crystal, symmetry, system, method, remark, highest power factor over relaxation time (300 K) [×10¹⁰ W/(m K² s)], highest power factor over relaxation time (600 K) [×10¹⁰ W/(m K² s)], highest power factor over relaxation time (900 K) [×10¹⁰ W/(m K² s)]
ScInF6, R-3, holes, r2SCAN + spin-orbit coupling, "The holes are so heavy that they may hop rather than move in bands, which the calculation assumes", 18, 17, 16
indium gallium oxide InGaO3, R-3, n-type carriers, r2SCAN + spin-orbit coupling, -, 1.9, 5.3, 9.5